Simulation summary

rhombohedral ZnSnS$_2$ (space group R3m, no. 160), +0.75% biaxial strain in the (0001) plane by r²SCAN+rVV10 => lattice constant a 3.834 Å, density 4.199 g/cm³, mean distance to the nearest neighbour 2.428 Å, shortest distance from S to its first shell of neighbours 2.254 Å, longest distance from S to its first shell of neighbours 2.602 Å, strain normal to the (0001) plane -0.571 %
tetragonal CuW$_2$Ta$_3$ (space group P4/mmm, no. 123) by HSE06 hybrid DFT => calculated band gap 0.00 eV
orthorhombic HRhS$_2$ (space group Pmn2$_1$, no. 31) by BEEF-vdW => lowest optical phonon at the zone centre (negative if imaginary) 83.84 cm⁻¹
AgYPd2 (space group P4/mmm) by HSE06 hybrid DFT (remark: without LO-TO splitting) => top optical phonon 186 cm-1
tetragonal ordered Sn$_{0.875}$Ge$_{0.125}$ (space group I$\bar{4}$2m, no. 121) by DFT-LDA => energy of formation 0.10 eV/atom
NiPtAl4 (space group P4/mmm) by SevenNet-0 (machine-learned potential) => highest zone-centre vibration of the computed cell 314.4 cm⁻¹, energy of mixing from PtAl2 and NiAl2 in the Fm-3m structure 26.50 meV/atom
Pt4NiAu (space group P4/mmm) by r2SCAN meta-GGA => density of states within about 0.2 eV of the Fermi level 0.788 states/eV per atom, spin polarisation near the Fermi level -24.80 %, largest spin moment on one atom 1.075 μB
rhombohedral CuLaO$_3$, +2.4% uniaxial strain along [0001] by HSE06 hybrid DFT => calculated band gap 0.00 eV
monoclinic Sn$_2$Ge$_3$S$_2$Te$_3$ (space group Cm, no. 8), -0.5% uniaxial strain along [100] by DD-r²SCANH => calculated band gap 0.80 eV
paramontroseite VO$_2$, +1% biaxial strain in the (001) plane by optPBE-vdW => density of states within about 0.4 eV of the Fermi level 0.558 states/eV per atom, spin polarisation near the Fermi level 92.95 %, largest spin moment on one atom 1.043 μB, energy relative to the unstrained cell 1.165 meV/atom, mean in-plane stress, positive in tension 2.023 GPa
monoclinic VTa$_3$Zn$_6$O$_{16}$ (space group Cm, no. 8) by HSE06 hybrid DFT => mean distance from V to its 4 nearest neighbours 1.711 Å, mean distance from Ta to its 4 nearest neighbours 1.854 Å
LaPdZn2Al (space group Imm2) by DFT (PBEsol) => lowest optical phonon at the zone centre (negative if imaginary) 76.80 cm⁻¹